Simulation summary

cubic Ni₂MnGa (space group Fm-3m), (001) biaxial strain, ε = +1%
functional: PET-OMat-S (machine-learned potential)
V/N: 12.1 Å3/atom

GeSb2Se2Te2 (space group I-4m2)
functional: PBE
heat of formation: -0.06 eV per atom

orthorhombic PdSn (space group Pnma), (010) biaxial strain, ε = -0.5%
functional: PBEsol
DOS near EF (about ±0.2 eV): 0.238 states/eV per atom
E_strain: 0.188 meV atom⁻¹
⟨σ∥⟩ (tension positive): -0.446 GPa

trigonal VSnS₄ (space group P-3m1), uniaxially strained by +1% along [1-100]
functional: LDA
computed band gap: 0.00 eV

tetragonal BaSrZr₂O₆ (space group P4/mmm), (001) biaxial strain, ε = +3.6%
functional: PBEsol
E_strain: 37.97 meV atom⁻¹
⟨σ∥⟩ (tension positive): 11.14 GPa

tetragonal SbRuO₃ (space group P4mm)
functional: PBE
remark: doubtful: it includes the strain energy of another functional's geometry
heat of formation: -0.66 eV per atom

cubic ordered Sn₀.₈₇₅Ge₀.₁₂₅ (space group P-43m), (110) biaxial strain, ε = -0.75%
functional: PBE
computed band gap: 0.00 eV

CuAu-ordered Ga2AsSb (space group P-4m2), +3% biaxial strain in the (001) plane, other dimensions held
functional: PBEsol
E_strain: 17.70 meV atom⁻¹
⟨σ∥⟩ (tension positive): 3.525 GPa